DFT results

compound, system, functional, remark, result
amorphous oxide of In and Ga in the atomic ratio 1:2, "O atom (bonded to 1 In and 2 Ga; 3.47 Å from the defect) at interstitial H (charge +1; as a hydroxyl; nearest metals Ga at 2.5 Å, Ga at 2.6 Å, In at 2.7 Å, Ga at 2.7 Å and In at 2.9 Å)", LAK on r2SCAN geometries, such values missed their lab check; a learned potential made the glass; includes a lasting rearrangement of the glass, C_Q (e²qQ/h) of ¹⁷O 3.91 MHz
F-terminated m-HfO2(-111) (18.3 F nm⁻²), "surface Hf atom (bonded to 3 O and 4 F, and to O of the adsorbate; 2.2 Å below the adsorbate-free surface's top heavy atom) beside intact adsorbed Mo(CO)6, adsorption density 0.76 nm⁻²", HSE06 ΔSCF on r2SCAN+rVV10 geometries, "its lab check passed, but had no case like this; the surface is metastable, as it has a lower form; its calibration, in a metal, may not carry over; a bond of the surface opens; less sure, as electrons probably drifted into a level that the hole pulls down; less sure for a transition metal in a compound", binding energy E_b of the hafnium 4f7/2 level with respect to the vacuum level of the surface without adsorbates (calibrated to one measured line) 24.90 eV
monoclinic (P21/c) Hf0.5Zr0.5O2 with Al on 9.38% of the cation sites and P on 9.38% of the cation sites, "stress-free, one quasi-random Hf13Zr13Al3P3O64 cell", HSE06, not checked against measurements, short lattice constant of the pseudocubic cell 5.057 angstrom; intermediate pseudocubic lattice parameter 5.177 angstrom; largest pseudocubic lattice parameter 5.340 angstrom
"clean NiSi(010) (Pnma setting, b the shortest axis)", "inhibitor layer of (dimethylamino)trimethylsilane (bound by SiMe3(NMe2) → SiC5H14N* + ½ H2), slab cell with a surface area of 1.13 nm²", rev-vdW-DF2//r2SCAN+rVV10, r2SCAN+rVV10 missed its lab check on layers' densities and losses; another form might fill its gaps; the full layer is bonded otherwise than a lone molecule; the slab has a lower form, "saturation density of molecules, until sites are exhausted or further molecules bind over 0.5 eV more weakly than the first 0.9 molecules per nm²"
the reaction SiH3SiH2SiH2* → SiH2SiH2* + SiH3* on Si-terminated NbSi2(10-12), -, RPBE//rev-vdW-DF2, -, reaction barrier measured from the adsorbed reactant 0.26 eV
"hydroxylated monoclinic ZrO2(-111), with 4.5 bridging OH per nm²", "tetrakis(dimethylamido)hafnium adsorbed on a full inhibitor layer of aniline (bound by aniline + OH* → C6H6N* + H2O; 2.3 per nm²), less one molecule per cell,, 1.33 nm² cell", transition-state theory on r2SCAN+rVV10, not checked against measurements; with estimated vibrations, "Arrhenius parameter E_a of molecular desorption at 250 °C 1.04 eV; log10 of the pre-exponential for desorption of the adsorbed molecule without reaction, in s⁻¹, at 250 °C 19.1; log10 of the molecular desorption rate constant in s⁻¹ at 150 °C 6.6; log10 of the molecular desorption rate constant in s⁻¹ at 250 °C 9.0; log10 of the molecular desorption rate constant in s⁻¹ at 350 °C 10.6"
"Mo/o-Hf0.5Zr0.5O2/Mo stack in short circuit ((001)-oriented Pca2_1 film, (111)-oriented metal)", "8 cation planes thick, ordered alloy, bcc Mo strained to fit the film, abrupt single-domain model, polarization counted from cubic fluorite, at the interface that the polarization points toward", r2SCAN+rVV10, not checked against measurements; the electrode is strained by up to 6.3%; an electrode reconstructed, "area-normalised count of contacts from film zirconium to electrode molybdenum 16.4 per nm²; shortest distance from a film zirconium atom to an electrode molybdenum atom 2.81 angstrom; avg. contact length, film Zr to electrode Mo 3.28 angstrom"
gas-phase reaction Nb(NtBu)(NEtMe)3 → Nb(NtBu)(NEtMe)2 + NEtMe, -, ωB97M(2)//PBE0-D3(BJ), not checked against measurements, ΔH_diss(298 K) of the bond 357.2 kJ mol⁻¹
amorphous Si3N4 with 4.3×10¹⁴ cm⁻² NH2 and 4.3×10¹⁴ cm⁻² NH, "MoO2Cl2 adsorbed on a full inhibitor layer of phenol (bound by phenol → C6H5O* + H*; 1.7 per nm²), slab cell with a surface area of 1.16 nm²", r2SCAN+rVV10, one patch of a glass that a learned potential made; the slab has a lower form, "shortest O–H distance between the molecule and the surface (O in the molecule, H in the surface) 1.99 angstrom; shortest Mo–N distance between the molecule and the surface (Mo in the molecule, N in the surface) 2.27 angstrom; vertical distance of the precursor's Mo above the undisturbed layer's highest heavy atom -1.9 angstrom; net Bader charge of the adsorbed molecule -0.22 e"
low-density a-InGaZnO4 (ρ = 5.53 g/cm³), "O atom (neighbours Ga at 1.85 Å (which has 4 O), Zn at 2.06 Å (5 O), In at 2.18 Å (5 O); 1.74 Å from the defect) at an O vacancy (charge +2; the missing O was bonded to 2 In and 2 Zn; nearest metals In at 2.0 Å, Zn at 2.5 Å, In at 2.6 Å, Zn at 3.1 Å and Zn at 3.3 Å)", LAK on r2SCAN geometries, such values missed their lab check; a learned potential made the glass; includes a lasting rearrangement of the glass, C_Q (e²qQ/h) of ¹⁷O -3.95 MHz; EFG asymmetry parameter η 0.55
binding of C4H4O6²⁻ to [Ru(H2O)6]³⁺ in water to give [Ru(C4H4O6)(H2O)4]⁺ and 2 H2O, "ligand, in any protonation state: L-tartrate", PBE0-D3(BJ)/SMD//B3LYP-D4 with 12 explicit outer waters, the same calculation in ωB97M-V/SMD missed its lab check; the method's mean absolute error on like measurements is 2.2 log units, common logarithm of the equilibrium binding constant at 25 °C 12.8
substitutional H at the O site in orthorhombic Hf0.5Zr0.5O2 between TiN(111) electrodes with an excess of 5.6 O per nm², "1.9 Å from the terminating plane of the electrode at interface 1, local bonding 2 Hf + 3 Ti, density per area 6.3×10¹³ cm⁻²", r2SCAN, one site in one model; not checked against measurements, "defect formation energy at the electrode Fermi level, referenced to H2 and O2 molecules 5.30 eV"